{"formula": "MoCuF6", "sg": "R-3", "xc": "GGA-PBEsol", "energy of formation [eV/atom]": -2.13}
{"formula": "NiCuCo2Mo4", "sg": "Pmm2", "xc": "GGA-PBEsol", "energy of formation [eV/atom]": 0.05}
{"formula": "Pt4NbS6Se4", "sg": "P3m1", "xc": "rev-vdW-DF2", "energy of formation [eV/atom]": -0.53}
{"formula": "KHBr2", "sg": "R-3m", "xc": "r²SCAN", "energy of formation [eV/atom]": -1.20}
{"formula": "Nb2TiS2Se4", "sg": "P3m1", "xc": "rMS-RPBEl", "remark": "doubtful: it includes the strain energy of another functional's geometry", "energy of formation [eV/atom]": -0.88}
{"formula": "HfTaSe4", "sg": "P-3m1", "xc": "LDA", "energy of formation [eV/atom]": -1.04}
{"formula": "NbTaGe", "sg": "P-62m", "xc": "GGA-PBEsol", "energy of formation [eV/atom]": -0.33}
{"formula": "Ta2SrPb3O9", "sg": "P-3m1", "xc": "MS0", "remark": "doubtful: it includes the strain energy of another functional's geometry", "energy of formation [eV/atom]": -2.23}
{"formula": "In3Al2As5", "sg": "R3m", "xc": "WC", "remark": "doubtful: it includes the strain energy of another functional's geometry", "energy of formation [eV/atom]": -0.29}
{"formula": "ordered Nb0.5Ta0.5VC2", "sg": "C2/m", "xc": "RPA@r2SCAN", "energy of formation [eV/atom]": -0.57}
{"formula": "GaRuMn2N", "sg": "P4/mmm", "xc": "PET-OMat-S (machine-learned potential)", "energy of formation [eV/atom]": -0.25}
{"formula": "Ni2CoPdB4", "sg": "Pm", "xc": "PET-OMat-S (machine-learned potential)", "energy of formation [eV/atom]": -0.17}
{"formula": "ordered FeAl1.5Ga0.5", "sg": "C2", "xc": "PET-OMat-S (machine-learned potential)", "energy of formation [eV/atom]": -0.25}
{"formula": "SnCs2F2Br4", "sg": "C2/m", "xc": "HSE", "energy of formation [eV/atom]": -1.88}
{"formula": "Sc5Hf3As8", "sg": "R-3m", "xc": "GGA-PBEsol", "energy of formation [eV/atom]": -1.29}
{"formula": "SiGe2C", "sg": "P3m1", "xc": "rev-vdW-DF2", "energy of formation [eV/atom]": 0.96}
{"formula": "ZnGeF6", "sg": "P-31c", "xc": "AM05", "remark": "doubtful: it includes the strain energy of another functional's geometry", "energy of formation [eV/atom]": -2.30}
{"formula": "V3Ru3Ga2", "sg": "R3m", "xc": "r²SCAN", "energy of formation [eV/atom]": -0.44}
{"formula": "CuNi2Mo", "sg": "P4/mmm", "xc": "GGA-PBEsol", "energy of formation [eV/atom]": -0.02}
{"formula": "AgLaMgSi2", "sg": "I-4m2", "xc": "GGA-PBEsol", "energy of formation [eV/atom]": -0.52}
{"formula": "ordered Cd0.8Zn0.2Se0.6S0.2Te0.2", "sg": "C2", "case": "C2 configuration, 40% heteroatomic pairs", "xc": "r²SCAN", "energy of formation [eV/atom]": -0.72}
{"formula": "MgK2Cl2I2", "sg": "I4/mmm", "xc": "GGA-PBEsol", "energy of formation [eV/atom]": -1.76}
{"formula": "MnNb2", "sg": "P-3m1", "xc": "HSE", "remark": "doubtful: it includes the strain energy of another functional's geometry", "energy of formation [eV/atom]": 0.51}
{"formula": "NbCo2Ge2", "sg": "I4/mmm", "xc": "RPA@r2SCAN", "energy of formation [eV/atom]": -0.14}